Simulation summary

We ran PBEsol on HSE06 geometries on a fluorine-on-oxygen substitution in monoclinic hafnium(IV) oxide (P2₁/c) (charge 0, spin 1/2, on the O site with 3 Hf at a mean 2.08 Å, about C1 symmetry, nucleus: Hf with 6 O at 2.07 to 2.27 Å and 1 F at 2.21 Å, with the most spin) (remark: hardly checked against measurements for such a metal; the orbital term is left out, and may be large; the isotropic part lacks core polarization) and found that its A_iso(¹⁷⁷Hf) is 5.17 MHz and its b(¹⁷⁷Hf) in A∥ = a + 2b is 6.36 MHz.